Simulation summary

1. ZrLu₃ (Pm3̄m, #221), in the Sc₃Zr lattice: SOGGA lowest optical phonon frequency at Γ (imaginary shown as negative) 116.5 cm-1
2. Sn₂Pd (Fm3̄m, #225): r2SCAN lowest optical phonon frequency at Γ (imaginary shown as negative) 126.7 cm-1